Calculated properties

Within r²SCAN+rVV10, a surface Si atom (bonded to 3 Co and 3 Si, and to F of the adsorbate; 0.1 Å below the adsorbate-free surface's top heavy atom; one of 2 alike) beside reacted NF3 (split into N (on Co and Si) and 3 × F (on Si)) on (111)-oriented CoSi₂ with a bare surface ending in the atomic planes Si, Co, Si (adsorbed at a surface density of 0.91 × 10¹⁴ per cm²) (remark: other products may be lower) is found to have a smallest bond length d(Si–Co) of 2.25 Å, a largest bond length d(Si–Co) of 2.45 Å, a shortest Si–Si bond length of 2.54 Å, a longest Si–Si bond length of 2.55 Å and a d(Si–F_ads) of 1.60 Å.